Computed values

* tetragonal Fr$_{2}$ZnF$_{5}$ [P4/mmm, No. 123], +2% strain applied along the [110] axis: PBEsol energy difference ΔE with respect to the unstrained lattice 0.455 meV/atom, applied uniaxial stress (σ > 0 for tension) 0.327 GPa
* tetragonal SrBr$_{2}$ (strontium dibromide) [P4$_{2}$/mnm, No. 136], with the lattice vectors of CaBr$_{2}$: HSE06 mean distance to the closest neighbouring atom 2.899 angstrom, mean bond length between the Sr site and its 6 nearest neighbours 2.918 angstrom